DFT results

PBEsol on HSE06 bands+SOC gives ScGa2AlN4 (P-42m, tetragonal) (-1.6% biaxial strain in the (100) plane) a μ_n (directional avg., T = 300 K) of 905.8 cm²/Vs, a mean μ_e in the strained plane at 300 K of 875.3 cm²/Vs and an electron mobility perpendicular to the strained plane at 300 K of 966.9 cm²/Vs. B1WC predicts that BaAgAuS2 (Cmme, orthorhombic) has a calculated E_g (direct) of 1.677 eV.